DFT results

We ran harmonic transition-state theory on RPBE//rev-vdW-DF2 on splitting of chemisorbed CH2N into adsorbed CH2 and a nitrogen adatom on Si-terminated Mo3Si(110) and found that its log10 of the forward rate constant in s⁻¹ (200 °C) is -1.8, its log10 of the forward rate constant in s⁻¹ (300 °C) is 0.9, its log10 of the forward rate constant in s⁻¹ (400 °C) is 2.8 and its log10 of the backward rate constant in s⁻¹ (300 °C, per site at unit coverages) is 3.1.
We ran harmonic transition-state theory on optB88-vdW//rev-vdW-DF2 on *CH2C(O)CHC(CH2)O + *O → *CH2C(O)CHC(CH)O + *OH on Ru(0001) (remark: the same calculation in rev-vdW-DF2 missed its lab check on barriers) and found that its log10 of the forward rate constant in s⁻¹ (200 °C, per site at unit coverages) is -6.8, its log10 of the forward rate constant in s⁻¹ (300 °C, per site at unit coverages) is -3.3, its log10 of the forward rate constant in s⁻¹ (400 °C, per site at unit coverages) is -0.8 and its log10 of the backward rate constant in s⁻¹ (300 °C, per site at unit coverages) is 6.6.
We ran harmonic transition-state theory on optB88-vdW//rev-vdW-DF2 on bond cleavage in MoO(OH)* yielding MoO* and OH* on a hexagonal MoSi2(10-11) surface terminated by Si atoms (remark: the same calculation in rev-vdW-DF2 missed its lab check on barriers; the barrier may be far too high, as the path may not begin at the reactant's lowest pose) and found that its log10 of the forward rate constant in s⁻¹ (200 °C) is 1.8, its log10 of the forward rate constant in s⁻¹ (300 °C) is 3.8, its log10 of the forward rate constant in s⁻¹ (400 °C) is 5.2 and its log10 of the backward rate constant in s⁻¹ (300 °C, per site at unit coverages) is 5.7.
When the reaction Al(acac)(CH3)2* → Al(acac)(CH3)* + CH3* on Rh(111) (acac: acetylacetonate) is calculated with harmonic transition-state theory on optB88-vdW//rev-vdW-DF2 (remark: the same calculation in rev-vdW-DF2 missed its lab check on barriers; a bond is so stretched that an adsorbate may be little more than its pieces), the log10 of the forward rate constant in s⁻¹ (200 °C) is 12.6, the log10 of the forward rate constant in s⁻¹ (300 °C) is 12.6 and the log10 of the forward rate constant in s⁻¹ (400 °C) is 12.7.
We ran harmonic transition-state theory on optB88-vdW//rev-vdW-DF2 on the elementary step CH2CCCHCHC* + * → CHCCCHCHC* + H* on Ir(211) (remark: the same calculation in rev-vdW-DF2 missed its lab check on barriers) and found that its log10 of the forward rate constant in s⁻¹ (200 °C) is 7.2, its log10 of the forward rate constant in s⁻¹ (300 °C) is 8.4, its log10 of the forward rate constant in s⁻¹ (400 °C) is 9.2 and its log10 of the backward rate constant in s⁻¹ (300 °C, per site at unit coverages) is 4.2.
When the reaction Si(CH3)(CHCH2)* → SiCHCH2* + CH3* on Al-terminated θ-CuAl2(001) is calculated with harmonic transition-state theory on rev-vdW-DF2 (remark: this method missed its lab check on barriers), the log10 of the forward rate constant in s⁻¹ (200 °C) is 0.5, the log10 of the forward rate constant in s⁻¹ (300 °C) is 2.6, the log10 of the forward rate constant in s⁻¹ (400 °C) is 4.1 and the log10 of the backward rate constant in s⁻¹ (300 °C, per site at unit coverages) is 5.9.
We ran harmonic transition-state theory on RPBE//rev-vdW-DF2 on the reaction SiH3OC(CH3)(CHC(CH3)(O))* → SiH2OC(CH3)(CHC(CH3)(O))* + H* on Si-terminated NiSi2(111) (remark: a lower, chelated state may have been missed) and found that its log10 of the forward rate constant in s⁻¹ (200 °C) is 3.6, its log10 of the forward rate constant in s⁻¹ (300 °C) is 5.1 and its log10 of the forward rate constant in s⁻¹ (400 °C) is 6.1.
When the H2O* + Cl* -> HCl* + OH* step on the Al-terminated RuAl(100) slab is calculated with harmonic transition-state theory on optB88-vdW//rev-vdW-DF2 (remark: the same calculation in rev-vdW-DF2 missed its lab check on barriers; a lower minimum lies just before the saddle), the log10 of the forward rate constant in s⁻¹ (200 °C, per site at unit coverages) is 4.5, the log10 of the forward rate constant in s⁻¹ (300 °C, per site at unit coverages) is 6.0 and the log10 of the forward rate constant in s⁻¹ (400 °C, per site at unit coverages) is 7.1.
We ran harmonic transition-state theory on RPBE//rev-vdW-DF2 on HBr(a) + O(a) → OH(a) + Br(a) on Mo(321) and found that its log10 of the forward rate constant in s⁻¹ (200 °C, per site at unit coverages) is 13.0, its log10 of the forward rate constant in s⁻¹ (300 °C, per site at unit coverages) is 13.1, its log10 of the forward rate constant in s⁻¹ (400 °C, per site at unit coverages) is 13.1 and its log10 of the backward rate constant in s⁻¹ (300 °C, per site at unit coverages) is -4.2.
We ran harmonic transition-state theory on r²SCAN+rVV10//rev-vdW-DF2 on the reaction Ti(N(CH3)2)2Cl2* → Ti(N(CH3)2)2Cl* + Cl* on Al-terminated γ-TiAl(110) (remark: the same calculation in rev-vdW-DF2 missed its lab check on barriers; the slab's lower magnetic state isn't used) and found that its log10 of the forward rate constant in s⁻¹ (200 °C) is 6.6, its log10 of the forward rate constant in s⁻¹ (300 °C) is 7.8, its log10 of the forward rate constant in s⁻¹ (400 °C) is 8.6, its log10 of the backward rate constant in s⁻¹ (300 °C, per site at unit coverages) is 8.3 and its log10 of the reaction probability per collision from the gas (300 °C) is 0.0.
We ran harmonic transition-state theory on rev-vdW-DF2 on the reaction Al(N(CH3)2)Br2* → Al(N(CH3)2)Br* + Br* on Al-terminated Al3Ta(110) (remark: this method missed its lab check on barriers) and found that its log10 of the forward rate constant in s⁻¹ (200 °C) is 7.5, its log10 of the forward rate constant in s⁻¹ (300 °C) is 8.4, its log10 of the forward rate constant in s⁻¹ (400 °C) is 9.0, its log10 of the backward rate constant in s⁻¹ (300 °C, per site at unit coverages) is 11.3 and its log10 of the reaction probability per collision from the gas (300 °C) is 0.0.
When the CHNH2* ⟶ NH2* + CH* dissociation on the mixed Ru/Si-terminated (110) facet of RuSi (CsCl type) is calculated with harmonic transition-state theory on rev-vdW-DF2 (remark: this method missed its lab check on barriers), the log10 of the forward rate constant in s⁻¹ (200 °C) is -1.6, the log10 of the forward rate constant in s⁻¹ (300 °C) is 0.8, the log10 of the forward rate constant in s⁻¹ (400 °C) is 2.5 and the log10 of the backward rate constant in s⁻¹ (300 °C, per site at unit coverages) is 1.8.
When the reaction Cu(Me-amd)* + O* → Cu* + CH3NC(CH3)(O)NCH3* on Cu(111) (Me-amd: N,N'-dimethylacetamidinate) is calculated with harmonic transition-state theory on rev-vdW-DF2 (remark: this method missed its lab check on barriers; no saddle was found on the path), the log10 of the forward rate constant in s⁻¹ (200 °C, per site at unit coverages) is -2.9, the log10 of the forward rate constant in s⁻¹ (300 °C, per site at unit coverages) is -0.2, the log10 of the forward rate constant in s⁻¹ (400 °C, per site at unit coverages) is 1.8 and the log10 of the backward rate constant in s⁻¹ (300 °C, per site at unit coverages) is 11.4.
We ran harmonic transition-state theory on RPBE//rev-vdW-DF2 on the reaction iPr-amd* → CH3CH(CH3)NC(CH2)NCH(CH3)CH3* + H* on Ni/Si-terminated NiSi(111) (iPr-amd: N,N'-diisopropylacetamidinate) and found that its log10 of the forward rate constant in s⁻¹ (200 °C) is 1.8, its log10 of the forward rate constant in s⁻¹ (300 °C) is 3.8, its log10 of the forward rate constant in s⁻¹ (400 °C) is 5.3 and its log10 of the backward rate constant in s⁻¹ (300 °C, per site at unit coverages) is 4.3.
When MoO2(NH)Br2* decomposition to MoO2(NH)Br* + Br* over Mo/N-terminated β-Mo2N(001) is calculated with harmonic transition-state theory on RPBE//rev-vdW-DF2, the log10 of the forward rate constant in s⁻¹ (200 °C) is 12.6, the log10 of the forward rate constant in s⁻¹ (300 °C) is 12.6 and the log10 of the forward rate constant in s⁻¹ (400 °C) is 12.6.
When the reaction CH3N(CH)CH* → CH3NCH* + CH* on Al/Rh-terminated RhAl(110) is calculated with harmonic transition-state theory on RPBE//rev-vdW-DF2, the log10 of the forward rate constant in s⁻¹ (200 °C) is 3.3, the log10 of the forward rate constant in s⁻¹ (300 °C) is 5.1, the log10 of the forward rate constant in s⁻¹ (400 °C) is 6.4 and the log10 of the backward rate constant in s⁻¹ (300 °C, per site at unit coverages) is 4.4.